r2SCAN with spin-orbit coupling run on PbInBSe4 (space group I-4) finished: energy gap from the r2SCAN meta-GGA with spin-orbit interaction = 1.10 eV
r2SCAN with spin-orbit coupling run on AgInTe2 (space group #26) finished: energy gap from the r2SCAN meta-GGA with spin-orbit interaction = 0.24 eV; vs lab value: AgInTe2 (I-42d): band gap = 0.95 eV (300 K, thermal gap)
r2SCAN with spin-orbit coupling run on Cs2HgS (space group #160) finished: energy gap from the r2SCAN meta-GGA with spin-orbit interaction = 1.74 eV
r2SCAN with spin-orbit coupling run on CaPbBr4 (space group #14) finished: energy gap from the r2SCAN meta-GGA with spin-orbit interaction = 2.75 eV
r2SCAN with spin-orbit coupling run on Cu6WSiSe8 (space group #216) finished: energy gap from the r2SCAN meta-GGA with spin-orbit interaction = 0.98 eV